| Formula | Space group | Functional | Cell volume per atom [A^3/atom] |
|---|---|---|---|
| MoO (molybdenum oxide) | P41, #76 | r2SCAN meta-GGA | 11.9 |